{"compound": "Si₂H₆(ads) → SiH₃SiH₂(ads) + H(ads) on acetylacetonate-covered Rh(211) (1.7 ligands/nm²)", "system": "1.78 nm² cell, acac: acetylacetonate", "method": "RPBE//rev-vdW-DF2", "remark": "not checked against measurements; it may split as it lands", "reaction energy at infinite separation of the adsorbed species [eV]": -1.61}
{"compound": "the reaction AlH(CH3)2I* → AlH(CH3)I* + CH3* on Al/Cu-terminated θ-CuAl2(101)", "method": "optB88-vdW//rev-vdW-DF2", "remark": "this method puts whole depositions too far uphill; a bond is so stretched that an adsorbate may be little more than its pieces", "reaction energy at infinite separation of the adsorbed species [eV]": 0.01}
{"compound": "the reaction Hf(CH3O)(MeCp)2* → Hf(CH3O)(MeCp)* + (MeCp)* on Hf/N-terminated HfN(100)", "method": "optB88-vdW//rev-vdW-DF2", "remark": "this method puts whole depositions too far uphill", "reaction energy at infinite separation of the adsorbed species [eV]": -0.59}
{"compound": "surface step Mo(OH)Cl₄* + H* → MoCl₄* + H₂O* on the Mo/Si-terminated (110) surface of tetragonal MoSi₂", "method": "optB88-vdW//rev-vdW-DF2", "remark": "this method puts whole depositions too far uphill", "reaction energy at infinite separation of the adsorbed species [eV]": 0.07}